| formula | system | method | remark | adsorption energy (negative if bound) [eV] |
|---|---|---|---|---|
| SiMe3(NMe2) adsorbed on AlN(10-10), with one NH2 on each top Al and one H on each top N | undissociated, 1.08 molecules/nm² | HSE06-D3//r2SCAN+rVV10 | not checked against measurements | -0.64 |